1. Ba4PI4Br in C2/m: GGA-PBEsol (remark: without LO-TO splitting) maximum zone-center phonon frequency (no LO-TO splitting) 193 1/cm
2. Ga2LaBaO6 in Fm-3m, No. 225: GGA-PBEsol (remark: without LO-TO splitting) maximum zone-center phonon frequency (no LO-TO splitting) 714 1/cm